First-principles data

dissociative attachment of a free electron to GaOI (gas phase, products GaO⁻ and I)
functional: r2SCAN-D4//ωB97X-D3(BJ)
remark: not checked against measurements
thermochemical threshold energy at 0 K: 0.13 eV

a-InGaZnO$_4$, O atom (bonded to 1 Ga and 3 Zn; to 1 Ga and 2 Zn without the defect; 2.20 Å from the defect) at an O vacancy (charge +2; the missing O was bonded to 2 In and 2 Zn; nearest metals Zn at 2.0 Å, In at 2.2 Å, In at 2.5 Å, Zn at 2.6 Å and Ga at 3.1 Å)
functional: r2SCAN
remark: such values missed their lab check; a learned potential made the glass; includes a lasting rearrangement of the glass
quadrupole coupling C_Q of ¹⁷O: 1.85 MHz
field-gradient asymmetry η: 0.36

[Pd(C$_2$H$_3$N$_3$)(H$_2$O)$_3$]2+ in water, square planar, singlet, ligand bound by 1 ring N, protonated at ring N; ligand, in any protonation state: 1,2,4-triazole
functional: B3LYP-D4/C-PCM with 12 explicit outer waters
mean bond length from Pd to the ligand's ring N: 1.991 Å
mean bond length from Pd to water: 2.042 Å
number of hydrogen bonds donated to the outer waters: 6
number of hydrogen bonds accepted from the outer waters: 2

vapor-phase elimination of atomic Cl from Sn(SiCl$_3$)Cl$_3$ to give Sn(SiCl$_3$)Cl$_2$
functional: r2SCAN-D4//ωB97X-D3(BJ)
remark: not checked against measurements
bond dissociation energy at 0 K: 3.55 eV

2L HfS$_2$ (antiparallel, AbC CbA), at +2% biaxial strain, sites lettered from the bottom, anions in capitals
functional: rev-vdW-DF2
remark: not checked against measurements; sensitive to the choice of valence shells
energy relative to AbC AcB stacking: 60.47 meV per unit cell
interlayer spacing between the facing atomic planes: 3.515 Å

amorphous SiO2 with 4.1 OH per nm², reaction Mo(MeCp)(CO)2(NO) → Mo(MeCp)(CO)(NO)* + CO (Mo(MeCp)(CO)2(NO) = dicarbonyl(methylcyclopentadienyl)(nitrosyl)molybdenum), 1.45 nm² cell, gas at 10 Pa
functional: transition-state theory on r2SCAN+rVV10
remark: this method missed its lab check on sticking probabilities; a lower path may exist; one patch of a glass that a learned potential made; the slab has a lower form; with estimated vibrations
log10 of the net rate per site in s⁻¹, ignoring competing reactions (150 °C): -11.9
log10 of the net rate per site in s⁻¹, ignoring competing reactions (250 °C): -10.0
log10 of the net rate per site in s⁻¹, ignoring competing reactions (350 °C): -8.7
log10 of the net rate per site in s⁻¹, ignoring competing reactions (450 °C): -7.8

gas-phase reaction InMe2(OtBu) → InMe(OtBu) + Me
functional: PBE0-D3(BJ)
In-C distance to the leaving ligand in the reactant: 2.148 Å
total Wiberg-Mayer bond order to the leaving ligand: 0.84
relaxed force constant of the bond that breaks: 191 N/m
Bader charge on the leaving ligand in the reactant: -0.36 e
electronic dissociation energy to unrelaxed fragments: 296 kJ/mol

gas-phase dissociative ionization e⁻ + Cu(acac)(PH3) → Cu(PH3)⁺ + acac + 2 e⁻, acac: acetylacetonato
functional: r2SCAN-D4//ωB97X-D3(BJ)
remark: not checked against measurements
thermochemical threshold energy at 0 K: 10.49 eV

Al$_3$Sc (scandium trialuminide) (space group Pm-3m, #221), migration of the N interstitial
functional: PBEsol + harmonic transition-state theory on rescaled r2SCAN geometries and vibrations
remark: not checked against measurements
log10 of the diffusivity in m²/s (100 °C): -21.4
log10 of the diffusivity in m²/s (400 °C): -14.7
log10 of the diffusivity in m²/s (800 °C): -11.6
activation energy of diffusion (Arrhenius slope at 400 °C): 1.11 eV
log10 of the diffusion prefactor D0 in m²/s (400 °C): -6.4

gas-phase dissociative electron attachment e⁻ + GaCl2(OtBu) → GaCl(OtBu) + Cl⁻
functional: r2SCAN-D4//ωB97X-D3(BJ)
remark: not checked against measurements
thermochemical threshold energy at 0 K: 0.55 eV

isolated neutral Ge–Sb diatomic system, lowest electronic state found, classical scattering by the repulsive part of the potential, by centre-of-mass energy
functional: scalar-relativistic r2SCAN
remark: not checked against measurements
momentum-transfer cross section (at 100 eV): 4.59 Å²
momentum-transfer cross section (at 300 eV): 2.95 Å²
momentum-transfer cross section (at 1000 eV): 1.66 Å²
momentum-transfer cross section (at 3000 eV): 0.866 Å²

clean (110) surface of tungsten, reaction MoF6 → MoF5* + F* at a full inhibitor layer of pyridine (bound by pyridine → C5H4N* + ½ H2; 4.7 per nm²), 1.48 nm² cell, gas at 10 Pa
functional: transition-state theory on rev-vdW-DF2//r2SCAN+rVV10
remark: not checked against measurements; each molecule is taken to wait as the bound ion; from a constrained structure, not a true saddle; other bonds change too; the adsorbed precursor is ionized, so this holds only at about one per cell; the inhibitors move aside, over an unknown barrier; the product can fall back, so it assumes a further step that takes 1 s; the top may be a constrained point on the way into the layer; with estimated vibrations
log10 of the net rate per site in s⁻¹, ignoring competing reactions (250 °C): -12.0
log10 of the net rate per site in s⁻¹, ignoring competing reactions (400 °C): -9.7
log10 of the net rate per site in s⁻¹, ignoring competing reactions (550 °C): -9.4

gaseous Re(O)Me, name: methyloxorhenium
functional: r2SCAN-D4//ωB97X-D3(BJ)
remark: not checked against measurements; a ground state's spin is unsure
adiabatic ionization energy: 8.18 eV
adiabatic electron affinity: 0.96 eV
anion vertical detachment energy: 1.17 eV

CH3CH2CH2CH adsorbed on Si-terminated C49-TiSi2(021) (axes a < c < b)
functional: optB88-vdW//rev-vdW-DF2
remark: the same calculation in rev-vdW-DF2 missed its lab check
formation energy (against CH4(g) and H2(g)): 2.33 eV

planar-constrained hexagonal h-GaN with 16.7% of the cations replaced by La, stress-free, one quasi-random Ga40La8N48 cell
functional: LDA
remark: not checked against measurements
energy relative to the wurtzite phase: 391.8 meV per formula unit

bare Pt(111), bis(cyclopentadienyl)ruthenium adsorbed, 1.07 nm² cell
functional: transition-state theory on optB88-vdW//r2SCAN+rVV10
remark: not checked against measurements; crowded by its periodic images; its electronic state is in doubt; the adsorbed molecule has a nearly broken bond
Arrhenius activation energy of molecular desorption (250 °C): 1.78 eV
log10 of the rate constant of molecular desorption in s⁻¹ (150 °C): -3.1
log10 of the rate constant of molecular desorption in s⁻¹ (250 °C): 1.0
log10 of the rate constant of molecular desorption in s⁻¹ (350 °C): 3.7
log10 of the rate constant of molecular desorption in s⁻¹ (450 °C): 5.6